Computed values

formula, functional, ideal work of separation (W_sep) [J/m²], minimum interfacial distance [angstrom], interface dipole (ID) [eV]
R-3m BaGeF6(10-10) on P21 HfZrO4(001) [ferroelectric hafnia (100)], r2SCAN+rVV10, 0.653, 2.30, -0.688